When Ba5V5O14 (space group P-3m1) is calculated with PBEsol, the density of states within about 0.4 eV of the Fermi energy is 0.388 states/eV per atom, the spin polarization near EF is 51.13 % and the largest local spin magnetic moment μ_spin is 1.378 μB.
When Na substituting for Nb in fergusonite LuNbO4 (space group No. 15) (1/4 substitution) is calculated with HSE06, the calculated largest spacing between adjacent energy levels near the Fermi level is 2.760 eV, the calculated E_LUMO − E_HOMO is 2.760 eV, the total magnetic moment per cell is 4 μB and the largest local spin magnetic moment μ_spin is 0.838 μB.
When MgZnPt6 (space group Fm-3m) is calculated with PET-OMat-S (machine-learned potential), the transverse sound velocity vt of the polycrystalline aggregate is 1.943 km/s and the Debye temperature from elastic constants is 261.7 K.
We ran PBEsol on NaLiRu2O4 (space group No. 43) and found that its formation energy is -1.13 eV atom⁻¹.
We ran r2SCAN on Re substituting for Nb in t-LaNbO4 (1/8 substitution) and found that its cell parameter a is 5.405 Å, its c is 11.63 Å, its ⟨d⟩ from the doped site to its 4 NNs is 1.853 Å and its change in average atomic volume is -0.012 %.
When the NaAuC2 (110) surface (space group No. 123) (film thickness 13.1 Å) is calculated with PBEsol+D3 (remark: doubtful: it includes the strain energy of another functional's geometry), the surface energy γ is 0.43 J m⁻².
We ran r2SCAN on the Ba2NiZn (11-20) surface (space group No. 160) (film thickness 8.7 Å) and found that its WF is 2.44 eV.
We ran MS-B86bl on the (11-20) surface of V3Mo2 (space group R-3m) (8.5 Å film) (remark: doubtful: it includes the strain energy of another functional's geometry) and found that its surface energy γ is 2.84 J m⁻².